Simulation summary

PET-OMat-S (machine-learned potential) predicts that Nb2WReS8 (space group Pm) (remark: doubtful: it includes the strain energy of another functional's geometry) has an energy measured from that of the Pmm2 ordering with an unlike-pair fraction of 0% of -100.9 meV per atom.

MACE-MPA-0 (machine-learned potential) predicts that AlGaNiPt<sub>2</sub>Ti (space group Amm2, no. 38) has an energy measured from that of the Pmm2 ordering with an unlike-pair fraction of 0% of 1.464 meV per atom.